DFT results

Within optB86b-vdW, a bilayer of GaSe-type In2SeTe (Te-In-In-Se from the bottom) on GaSe-type In2SeTe (Se-In-In-Te from the bottom) in AbbA AbbA stacking (sites lettered from the bottom, anions in capitals) (remark: not checked against measurements; sensitive to the choice of valence shells) is found to have an energy relative to AbbA BccB stacking of 100.25 meV per unit cell and an interlayer spacing between the facing atomic planes of 4.084 Å.
Within rev-vdW-DF2, the intermediate state of parallel-stacked bilayer GaSe midway between the AbbA BccB and AbbA CaaC configurations (at -2% biaxial strain, sites lettered from the bottom, anions in capitals) (remark: not checked against measurements; sensitive to the choice of valence shells) is found to have an energy relative to AbbA BccB stacking of 12.82 meV per unit cell and an interlayer spacing between the facing atomic planes of 3.364 Å.
Within HSE06-D3(BJ) on r2SCAN+rVV10 geometries, a bilayer of GaSe-type GaInS2 (S-In-Ga-S from the bottom) on GaSe in AbbA CaaC stacking (sites lettered from the bottom, anions in capitals, strained to a common lattice) (remark: not checked against measurements; sensitive to the layer spacing, which this method didn't relax) is found to have an energy relative to AbbA BccB stacking of -2.67 meV per unit cell.
a bilayer of GaSe-type GaInS2 (S-Ga-In-S from the bottom) with its upper layer shifted 1/6 of the cell's long diagonal from AbbA AbbA stacking (sites lettered from the bottom, anions in capitals, AbbA BccB is at 1/3) was studied in r2SCAN+rVV10 (remark: not checked against measurements), where its energy relative to AbbA BccB stacking equals 46.73 meV per unit cell, its interlayer spacing between the facing atomic planes equals 3.489 Å and its electrostatic potential step (vacuum above minus below) equals -770.0 mV.